Simulation summary

1. cubic Ba<sub>2</sub>InO<sub>6</sub>Ru (space group Fm-3m): HSE06 (remark: not the ground state) directionally averaged hole effective mass (harmonic mean) 2.213 m_e, Voigt–Reuss–Hill shear modulus 86.68 GPa, polycrystalline Young's modulus (Hill) 219.8 GPa, single-crystal elastic constant C11 276.9 GPa, single-crystal elastic constant C12 98.09 GPa, single-crystal elastic constant C44 84.91 GPa